Computed values

Compound, System, Method, Remark, Result
amorphous SiO2 surface bearing 4.1 OH groups per nm², "reaction [C2H3O2]* + Ru(cymene)(chd) → [C2H3O2]Ru(cymene)* + chd (Ru(cymene)(chd) = (1,3-cyclohexadiene)(p-cymene)ruthenium) at a full inhibitor layer of acetic acid (bound by AcOH + OH* → C2H3O2* + H2O; 3.4 per nm²), 1.45 nm² supercell, gas pressure 10 Pa", transition-state theory on optB88-vdW//r²SCAN+rVV10, "not checked against measurements; from a constrained structure, not a true saddle; one patch of a glass that a learned potential made; the products lie above the transition state; the slab has a lower form; with estimated vibrations", "base-10 logarithm of the per-site net rate in s⁻¹ at 150 °C, assuming no competing reactions -25.4; base-10 logarithm of the per-site net rate in s⁻¹ at 250 °C, assuming no competing reactions -20.2; base-10 logarithm of the per-site net rate in s⁻¹ at 350 °C, assuming no competing reactions -16.9"
a-Si3N4 surface bearing 4.3 NH2 groups and 4.3 NH groups per nm², "reaction [C6H5O]* + Ru(EtCp)2 → EtCp* + [C6H5O]Ru(EtCp) (Ru(EtCp)2 = bis(ethylcyclopentadienyl)ruthenium) at a full inhibitor layer of phenol (bound by phenol → C6H5O* + H*; 1.7 per nm²), less one molecule per cell,, 1.16 nm² supercell, gas pressure 10 Pa", transition-state theory on r²SCAN+rVV10, "not checked against measurements; from a constrained structure, not a true saddle; its edge-sharing tetrahedra may be unusually reactive; one patch of a glass that a learned potential made; the final products' energy is unknown; the slab has a lower form; with estimated vibrations", "base-10 logarithm of the per-site net rate in s⁻¹ at 150 °C, assuming no competing reactions -53.1; base-10 logarithm of the per-site net rate in s⁻¹ at 250 °C, assuming no competing reactions -43.2; base-10 logarithm of the per-site net rate in s⁻¹ at 350 °C, assuming no competing reactions -36.5"
wurtzite CoO(0001) with 5.7 bridging OH per nm² (a model of cobalt's native oxide), "reaction [C2H5O]* + Ru(tmm)(CO)3 → [C2H5O]Ru(tmm)(CO)2* + CO (Ru(tmm)(CO)3 = tricarbonyl(trimethylenemethane)ruthenium) at a full inhibitor layer of ethanol (bound by EtOH + OH* → C2H5O* + H2O; 5.7 per nm²), 1.40 nm² cell, gas at 10 Pa", transition-state theory on HSE06-D3(BJ)//r²SCAN+rVV10, "not checked against measurements; from a constrained structure, not a true saddle; the final products' energy is unknown; with estimated vibrations", "base-10 logarithm of the per-site net rate in s⁻¹ at 150 °C, assuming no competing reactions -56.9; base-10 logarithm of the per-site net rate in s⁻¹ at 250 °C, assuming no competing reactions -46.1; base-10 logarithm of the per-site net rate in s⁻¹ at 350 °C, assuming no competing reactions -38.8"
bare W(110) slab, "reaction Hf(NMe2)4 → Hf(NMe2)3* + NMe2* (Hf(NMe2)4 = tetrakis(dimethylamido)hafnium) at a full inhibitor layer of 1-octanethiol (bound by OctSH → C8H17S* + ½ H2; 6.1 per nm²), 1.48 nm² supercell, gas pressure 10 Pa", transition-state theory on optB88-vdW//r²SCAN+rVV10, "not checked against measurements; from a constrained structure, not a true saddle; the final products' energy is unknown; the inhibitors move aside, over an unknown barrier; with estimated vibrations", "base-10 logarithm of the per-site net rate in s⁻¹ at 150 °C, assuming no competing reactions -190.3; base-10 logarithm of the per-site net rate in s⁻¹ at 250 °C, assuming no competing reactions -155.3; base-10 logarithm of the per-site net rate in s⁻¹ at 350 °C, assuming no competing reactions -131.5"
bare Ru(0001) slab, "reaction [C4H11O3Si]H* + HfCl4 → [C4H11O3Si]HfCl3* + HCl at a full inhibitor layer of butyltrihydroxysilane (bound by Si(nBu)(OH)3 → SiC4H11O3* + ½ H2; 5.1 per nm²), 1.57 nm² supercell, gas pressure 10 Pa", transition-state theory on optB88-vdW//r²SCAN+rVV10, not checked against measurements; with estimated vibrations, "base-10 logarithm of the per-site net rate in s⁻¹ at 150 °C, assuming no competing reactions -10.8; base-10 logarithm of the per-site net rate in s⁻¹ at 250 °C, assuming no competing reactions -8.9; base-10 logarithm of the per-site net rate in s⁻¹ at 350 °C, assuming no competing reactions -7.5"
amorphous MoO3 with 4.1 OH per nm² (a model of molybdenum's native oxide), "reaction O-H* + MoO2Cl2 → O-MoO2Cl* + HCl at a full inhibitor layer of ethanol (bound by EtOH + OH* → C2H5O* + H2O; 3.4 per nm²), 1.46 nm² cell, gas at 10 Pa", transition-state theory on optB88-vdW//r²SCAN+rVV10, "not checked against measurements; from a constrained structure, not a true saddle; one patch of a glass that a learned potential made; the separated products may be too high; with estimated vibrations", "base-10 logarithm of the per-site net rate in s⁻¹ at 250 °C, assuming no competing reactions -1.2; base-10 logarithm of the per-site net rate in s⁻¹ at 400 °C, assuming no competing reactions -1.2; base-10 logarithm of the per-site net rate in s⁻¹ at 550 °C, assuming no competing reactions -1.1"
amorphous HfO2 surface bearing 6.7 OH groups per nm², "reaction Hf(NMe2)4 → HfC8H24N4(H)* (in which the surface's O-H bond parts, with what it took from the surface in brackets; Hf(NMe2)4 = tetrakis(dimethylamido)hafnium) at a full inhibitor layer of benzoic acid (bound by PhCOOH + OH* → C7H5O2* + H2O; 5.0 per nm²), less one molecule per cell,, 1.19 nm² supercell, gas pressure 10 Pa", transition-state theory on rev-vdW-DF2//r²SCAN+rVV10, "not checked against measurements; from a constrained structure, not a true saddle; one patch of a glass that a learned potential made; the product can fall back, so it assumes a further step that takes 1 s; with estimated vibrations", "base-10 logarithm of the per-site net rate in s⁻¹ at 150 °C, assuming no competing reactions -22.8; base-10 logarithm of the per-site net rate in s⁻¹ at 250 °C, assuming no competing reactions -22.4; base-10 logarithm of the per-site net rate in s⁻¹ at 350 °C, assuming no competing reactions -22.2"
bare Co(0001) slab, "reaction [C2H3O2]* + CoCp2 → C5H5* + [C2H3O2]Co(C5H5)* (CoCp2 = bis(cyclopentadienyl)cobalt) at a full inhibitor layer of acetic acid (bound by AcOH → C2H3O2* + ½ H2; 6.8 per nm²), less one molecule per cell,, 1.47 nm² supercell, gas pressure 10 Pa", transition-state theory on r²SCAN+rVV10, "not checked against measurements; an unconfirmed saddle; its electronic state is in doubt; the product can fall back, so it assumes a further step that takes 1 s; with estimated vibrations", "base-10 logarithm of the per-site net rate in s⁻¹ at 150 °C, assuming no competing reactions -16.0; base-10 logarithm of the per-site net rate in s⁻¹ at 250 °C, assuming no competing reactions -15.5; base-10 logarithm of the per-site net rate in s⁻¹ at 350 °C, assuming no competing reactions -15.1"
bare TiN(100), "reaction Ru(tmm)(CO)3 → Ru(tmm)(CO)2* + CO* (Ru(tmm)(CO)3 = tricarbonyl(trimethylenemethane)ruthenium) at a full inhibitor layer of diethyl sulfide (bound by Et2S → C2H5S* + C2H5*; 2.2 per nm²), less one molecule per cell,, 1.78 nm² cell, gas at 10 Pa", transition-state theory on optB88-vdW//r²SCAN+rVV10, "not checked against measurements; from a constrained structure, not a true saddle; the product can fall back, so it assumes a further step that takes 1 s; with estimated vibrations", "base-10 logarithm of the per-site net rate in s⁻¹ at 150 °C, assuming no competing reactions -2.5; base-10 logarithm of the per-site net rate in s⁻¹ at 250 °C, assuming no competing reactions -4.6; base-10 logarithm of the per-site net rate in s⁻¹ at 350 °C, assuming no competing reactions -6.0"
bare Cu(111), "reaction HfCp2Me2 → Hf(C5H5)2Me* + Me* (HfCp2Me2 = bis(cyclopentadienyl)dimethylhafnium) at a full inhibitor layer of butanethiol (bound by BuSH → C4H9S* + ½ H2; 6.1 per nm²), less one molecule per cell,, 1.48 nm² cell, gas at 10 Pa", transition-state theory on r²SCAN+rVV10, "not checked against measurements; from a constrained structure, not a true saddle; the final products' energy is unknown; with estimated vibrations", "base-10 logarithm of the per-site net rate in s⁻¹ at 150 °C, assuming no competing reactions -40.5; base-10 logarithm of the per-site net rate in s⁻¹ at 250 °C, assuming no competing reactions -33.1; base-10 logarithm of the per-site net rate in s⁻¹ at 350 °C, assuming no competing reactions -28.1"
bare amorphous Al2O3, "reaction [C6H6N]* + Ru(tmm)(CO)3 → [C6H6N]Ru(tmm)(CO)2* + CO (Ru(tmm)(CO)3 = tricarbonyl(trimethylenemethane)ruthenium) at a full inhibitor layer of aniline (bound by aniline → C6H6N* + H*; 2.7 per nm²), 1.11 nm² cell, gas at 10 Pa", transition-state theory on HSE06-D3(BJ)//r²SCAN+rVV10, not checked against measurements; an unconfirmed saddle; one patch of a glass that a learned potential made; with estimated vibrations, "base-10 logarithm of the per-site net rate in s⁻¹ at 150 °C, assuming no competing reactions -14.5; base-10 logarithm of the per-site net rate in s⁻¹ at 250 °C, assuming no competing reactions -11.6; base-10 logarithm of the per-site net rate in s⁻¹ at 350 °C, assuming no competing reactions -9.6"
bare Mo(110) slab, "reaction C8H17S* → C8H17* + S* at a full inhibitor layer of 1-octanethiol (bound by OctSH → C8H17S* + ½ H2; 5.9 per nm²), surface cell area 1.54 nm²", transition-state theory on optB88-vdW//r²SCAN+rVV10, "r2SCAN+rVV10 missed its lab check on layers' densities and losses; the product can fall back, so it assumes a further step that takes 1 s; the products may lie far above their lowest places; with estimated vibrations", "base-10 logarithm of the per-site net rate in s⁻¹ at 150 °C, assuming no competing reactions -1.6; base-10 logarithm of the per-site net rate in s⁻¹ at 250 °C, assuming no competing reactions -1.3; base-10 logarithm of the per-site net rate in s⁻¹ at 350 °C, assuming no competing reactions -1.2; base-10 logarithm of the per-site net rate in s⁻¹ at 450 °C, assuming no competing reactions -1.0"
Si(100)-(2×1):Cl with one Cl per dimer atom, "reaction Hf(NEtMe)4 → Hf(NEtMe)3* + NEtMe* (opening one of the surface's Si-Si bonds; Hf(NEtMe)4 = tetrakis(ethylmethylamido)hafnium), 1.18 nm² supercell, gas pressure 10 Pa", transition-state theory on optB88-vdW//r²SCAN+rVV10, "r2SCAN+rVV10 missed its lab check on sticking probabilities; a higher saddle may lie on the way; a lower path may exist; an electron probably moves on adsorption; crowded by its periodic images; the product can fall back, so it assumes a further step that takes 1 s; with estimated vibrations", "base-10 logarithm of the per-site net rate in s⁻¹ at 150 °C, assuming no competing reactions -33.4; base-10 logarithm of the per-site net rate in s⁻¹ at 250 °C, assuming no competing reactions -30.4; base-10 logarithm of the per-site net rate in s⁻¹ at 350 °C, assuming no competing reactions -28.7; base-10 logarithm of the per-site net rate in s⁻¹ at 450 °C, assuming no competing reactions -27.5"
"clean NiSi(010) facet (space group No. 62 in the Pnma setting, shortest lattice vector b)", "reaction MoO2Cl2 → MoO2Cl2* (between the inhibitors) at a full inhibitor layer of butanethiol (bound by BuSH → C4H9S* + H*; 4.4 per nm²), less one molecule per cell,, 1.13 nm² supercell, gas pressure 10 Pa", transition-state theory on r²SCAN+rVV10, "not checked against measurements; from a constrained structure, not a true saddle; other bonds change too; the reference layer relaxed to a lower form; the slab has a lower form; the top may be a constrained point on the way into the layer; with estimated vibrations", "base-10 logarithm of the per-site net rate in s⁻¹ at 250 °C, assuming no competing reactions 2.0; base-10 logarithm of the per-site net rate in s⁻¹ at 400 °C, assuming no competing reactions 1.5; base-10 logarithm of the per-site net rate in s⁻¹ at 550 °C, assuming no competing reactions 1.1"
hydroxylated wurtzite ZnO(0001) (5.6 bridging OH/nm²), "reaction Mo(CO)6 → MoC6O6* (in which the surface's O-H bond parts), 1.08 nm² supercell, gas pressure 10 Pa", transition-state theory on optB88-vdW//r²SCAN+rVV10, "r2SCAN+rVV10 missed its lab check on sticking probabilities; the polar slab has an unscreened field; the product can fall back, so it assumes a further step that takes 1 s", "base-10 logarithm of the per-site net rate in s⁻¹ at 150 °C, assuming no competing reactions -0.8; base-10 logarithm of the per-site net rate in s⁻¹ at 250 °C, assuming no competing reactions -3.6; base-10 logarithm of the per-site net rate in s⁻¹ at 350 °C, assuming no competing reactions -5.4; base-10 logarithm of the per-site net rate in s⁻¹ at 450 °C, assuming no competing reactions -6.7"
"AlN(0001), with NH2 on three in four of the top Al atoms and NH3 on the rest, carrying the product of Mo(MeCp)(CO)2(NO) → Mo(MeCp)(CO)(NO)* + CO", "reaction Mo(MeCp)(CO)(NO)* + H2 → MoH(CO)(NO)* + MeCpH, 1.00 nm² supercell, gas pressure 10 Pa", transition-state theory on HSE06-D3(BJ)//r²SCAN+rVV10, not checked against measurements; other bonds change too; the adsorbed and transition states count from slightly different forms of the surface; the polar slab has an unscreened field; the reference surface relaxed to a lower form, "base-10 logarithm of the per-site net rate in s⁻¹ at 150 °C, assuming no competing reactions -13.5; base-10 logarithm of the per-site net rate in s⁻¹ at 250 °C, assuming no competing reactions -10.3; base-10 logarithm of the per-site net rate in s⁻¹ at 350 °C, assuming no competing reactions -8.1; base-10 logarithm of the per-site net rate in s⁻¹ at 450 °C, assuming no competing reactions -6.5"